GaIn2Cu3Se6 (space group #5) was studied in r2SCAN+rVV10, where its calculated energy band gap equals 0.22 eV.

A neutral vacant O site (Va(O)) in dipotassium trimolybdate (K2Mo3O10) (space group #15) (at the O-rich extreme) was studied in r2SCAN meta-GGA, where its ΔEf equals 3.43 eV.

Within r2SCAN+rVV10, Pt4Sc3Li (space group #123) is found to have a bulk modulus B of 150 GPa.

BeMgTe2 (space group #122) was studied in HSE06 hybrid DFT, where its calculated energy band gap equals 2.87 eV.

Sr4BiO7 (space group P21) was studied in r2SCAN+rVV10, where its ρ equals 5.83 g/cm³ and its energy of cohesion equals 4.93 eV per atom.

Within r2SCAN meta-GGA, AlPtZr4(332) (space group #97) is found to have a work function φ of 3.93 eV.

Within the study of adsorption in HSE06 (starting from r2SCAN's structures), Zn4NiZr(10-11) (space group #160) (slab: large) is found to have a hybrid-DFT (HSE06) adsorption energy for *S of -2.04 eV.

Within r2SCAN meta-GGA, the (11-21) surface of Sm2RhGe3 (space group P6/mmm) is found to have a surface formation energy of 1.22 J m⁻².

gadolinium orthogallate (GdGaO3) (space group #62) was studied in HSE06 hybrid DFT, where its calculated energy band gap equals 5.71 eV.

Within r2SCAN meta-GGA, ZrLa2O5 (space group #15) (nonmagnetic calculation) is found to have a ρ of 6.07 g/cm³ and an energy of cohesion of 7.19 eV per atom.

ZnBa2Ge2O7 (space group #113) was studied in HSE06 hybrid DFT, where its calculated energy band gap equals 5.07 eV.

Within r2SCAN+rVV10, Sc6Te2Se (space group Pnma) is found to have a bulk modulus B of 79 GPa.

Co3Sn4 (space group C2/m) was studied in r2SCAN meta-GGA, where its ρ equals 8.62 g/cm³, its decomposition energy ΔEd (compound minus competing phases) equals 70 meV/atom, its energy of cohesion equals 3.82 eV per atom and its DOS(EF) equals 0.49 per eV per atom.

Within r2SCAN+rVV10, manganese gallium oxide (MnGa2O4) (space group #227) is found to have a bulk modulus B of 190 GPa.

Within r2SCAN meta-GGA, Cd2TeSe(110) (space group #115) (remark: on (110), C next to Cd, H to Cd and Se) is found to have a r2SCAN activation energy for CH4 dissociation from the gas phase of 2.261 eV, a DFT-r2SCAN reaction barrier for CH4 dissociation from the adsorbed molecular precursor of 2.34 eV and a transition-state (TS) energy for CH4 splitting at the r2SCAN level of 2.26 eV.

When MgSb2O6 (P42/mnm) is measured, the density is 5.7 g/cm³ (bystromite). MgSb2O6 (space group P42/mnm) was studied in r2SCAN+U+rVV10, where its ρ equals 6.03 g/cm³ and its decomposition energy ΔEd (compound minus competing phases) equals -138 meV/atom.

FeBa15P48 (space group #1) was studied in r2SCANh, where its E_f equals -0.77 eV per atom.

CuTi4O2 (space group #63) was studied in r2SCAN meta-GGA, where its magnetic moment per atom equals 0.00 μB/atom.

Zr2Se3S3 (space group Pm) was studied in r2SCAN+D4, where its ρ equals 4.72 g/cm³ and its decomposition energy ΔEd (compound minus competing phases) equals 4 meV/atom.

Ti12CaSr7O32 (space group #8) was studied in HSE06 hybrid DFT, where its average volume per atom equals 13.1 Å³/atom.

CuY3O6 (space group #2) was studied in r2SCAN meta-GGA, where its elongation of the Wulff shape equals 1.1, its flatness of the equilibrium crystal shape equals 1.2, its Wulff area ratio A_{hkl}/A_total for the dominant form equals 34 %, its Wulff-shape surface energy Σγ_hkl A_hkl/ΣA_hkl equals 1.169 J m⁻², its formation energy of a 5 nm nanoparticle equals -2.940 eV per atom and its sphericity of the Wulff shape equals 0.87.

Within r2SCAN meta-GGA, L12 AgPt3 (space group #221) is found to have a bulk modulus B of 223 GPa.

Ag2MgSiS4 (space group I-4) was studied in r2SCAN meta-GGA, where its magnetic moment per atom equals 0.00 μB/atom.

Within r2SCAN meta-GGA, ZnCd2Se3 (space group #44) is found to have a ρ of 5.48 g/cm³, a decomposition energy ΔEd (compound minus competing phases) of 8 meV/atom and an energy of cohesion of 2.65 eV per atom.